rev-vdW-DF2//r2SCAN+rVV10 run on bare monoclinic HfO2(-111), reaction MoCl5 → MoCl4* + Cl* (dissociative adsorption), 1.31 nm² cell (remark: not checked against measurements) finished: E_ads of the unreacted molecule (negative = bound) = -3.02 eV, energy of reaction, from isolated reactants to product = -3.16 eV
rev-vdW-DF2//r2SCAN+rVV10 run on fluorinated α-Al2O3(0001), with 10.2 F per nm², ligand transfer F* + HCl → Cl* + HF, which hands Cl to a top Al atom (originally bonded to 2 O and 2 F), 1.37 nm² cell (remark: not checked against measurements; the starting site has a lower form) finished: adsorption energy E_ads prior to reaction, with negative values for exothermic adsorption = -0.33 eV, ΔEr from isolated reactants to desorbed products = 0.20 eV, reaction energy to the adsorbed products, referenced to the separated reactants, excluding desorption = 0.05 eV, product desorption energy = 0.16 eV
rev-vdW-DF2//r2SCAN+rVV10 run on α-cristobalite SiO2(101) with 4.9 single silanols per nm², reaction O-SiH2I* + O3 → O-SiHI(OOOH)* (oxidant's insertion; following O-H* + SiH2I2 → O-SiH2I* + HI; the grafted Si is bonded to one O of the surface), 1.63 nm² cell (remark: not checked against measurements) finished: E_ads of the unreacted molecule (negative = bound) = -0.40 eV, energy of reaction, from isolated reactants to product = -3.44 eV
ωB97M-V//r2SCAN+rVV10 with a CCSD(T) cluster correction run on silicon (100)-(2×1) with a single chlorine on each dimer atom, etch step (*Si)2SiCl2 + Cl2(g) → (*Si)SiCl3 + *SiCl (Cl2 breaking the Si-Si back bond; once the site has reacted with 1 Cl2), A = 1.18 nm² per surface cell (remark: not checked against measurements; includes the strain of a crowded layer) finished: adsorption energy E_ads prior to reaction, with negative values for exothermic adsorption = -0.21 eV, reaction energy referenced to the separated reactants = -2.76 eV